DFT-LDA run on CdInScSe4 in P222, orthorhombic finished: volume = 27 Å³/atom
DFT (PBE) run on Al3PAs2 in Cm finished: volume = 23 Å³/atom
DFT (PBEsol) run on AuPtSn8 in C222, orthorhombic finished: volume = 24 Å³/atom
DFT-LDA run on O6Si2Sn in C2, monoclinic finished: volume = 13 Å³/atom